Simulation summary

## a-InGaZnO4 at a low density of 4.75 g/cm³, O atom (bonded to 1 In, 1 Ga and 1 Zn; 3.92 Å from the defect) at interstitial H (charge +1; as a hydroxyl; nearest metals Ga at 2.5 Å, Ga at 2.7 Å, In at 2.8 Å, Ga at 3.3 Å and Ga at 3.9 Å)
LAK on r²SCAN geometries results
remark: such values missed their lab check; a learned potential made the glass; includes a lasting rearrangement of the glass
¹⁷O quadrupolar coupling constant C_Q: 5.86 MHz

## amorphous In-Ga-Zn oxide (In:Ga:Zn = 1:3:6), Zn atom (bonded to 4 O; to 5 O without the defect; 3.91 Å from the defect) at interstitial H (charge -1; as a hydroxyl; nearest metals Zn at 2.4 Å, Zn at 2.4 Å, In at 2.6 Å, Zn at 2.7 Å and Zn at 2.7 Å)
HSE06 on r²SCAN geometries results
remark: such values missed their lab check; a learned potential made the glass; metals trap two of the electrons, and in HSE06 such forms are almost never as stable as charge +1
C_Q (e²qQ/h) of ⁶⁷Zn: 18.5 MHz